Calculated properties

DFT-r2SCAN gives HfNbNi2 (P-1) an energy of formation of -0.33 eV/atom.